{"compound": "bare amorphous HfO2", "system": "reaction [C2H6N]* + Ru(tmm)(CO)3 → [C2H6N]Ru(tmm)(CO)2* + CO (Ru(tmm)(CO)3 = tricarbonyl(trimethylenemethane)ruthenium) at a full inhibitor layer of (dimethylamino)trimethylsilane (bound by SiMe3(NMe2) → SiC3H9* + C2H6N*; 0.8 per nm²), 1.19 nm² cell, gas at 10 Pa", "method": "transition-state theory on r²SCAN+rVV10", "remark": "not checked against measurements; an unconfirmed saddle; one patch of a glass that a learned potential made; with estimated vibrations", "lg(r_net / s⁻¹) per site, competing pathways excluded, T = 150 °C": -17.2, "lg(r_net / s⁻¹) per site, competing pathways excluded, T = 250 °C": -14.1, "lg(r_net / s⁻¹) per site, competing pathways excluded, T = 350 °C": -11.9}